Computed values

crystal, case, functional, result
gaseous TiCl4(PMe3)⁻, "doublet, anion of: tetrachloro(trimethylphosphine)titanium", ωB97X-D3(BJ), ZPVE 3.271 eV
gaseous CClBr2I, name: dibromochloroiodomethane, ωB97X-D3(BJ), ZPVE 0.215 eV; min. harmonic vib. freq. 126 1/cm; max. harmonic vib. freq. 801 1/cm
gaseous HfH3(SH), name: trihydrido(sulfanyl)hafnium, ωB97X-D3(BJ), ZPVE 0.710 eV; min. harmonic vib. freq. 132 1/cm; max. harmonic vib. freq. 2677 1/cm
gaseous SnBrI2, name: bromodiiodotin, ωB97X-D3(BJ), ZPVE 0.055 eV
gaseous SnH3I⁻, "doublet, anion of: trihydridoiodotin", ωB97X-D3(BJ), ZPVE 0.493 eV; min. harmonic vib. freq. 104 1/cm; max. harmonic vib. freq. 1806 1/cm
gaseous Te(OMe)⁻, "singlet, anion of: methoxotellurium", ωB97X-D3(BJ), ZPVE 1.108 eV; min. harmonic vib. freq. 199 1/cm; max. harmonic vib. freq. 3003 1/cm
gaseous PBr3⁻, "doublet, anion of: phosphorus tribromide", ωB97X-D3(BJ), ZPVE 0.064 eV
gaseous BH2⁺, "singlet, cation of: boron dihydride", ωB97X-D3(BJ), ZPVE 0.473 eV
gaseous SiF3(NiPr2), name: (diisopropylamino)trifluorosilane, ωB97X-D3(BJ), ZPVE 5.635 eV
gaseous NFBr⁻, "triplet, in loosely held pieces, anion of: bromofluoronitrogen", ωB97X-D3(BJ), ZPVE 0.081 eV
gaseous GaCl3(NHMe2)⁻, "doublet, anion of: trichloro(dimethylamine)gallium", ωB97X-D3(BJ), ZPVE 2.698 eV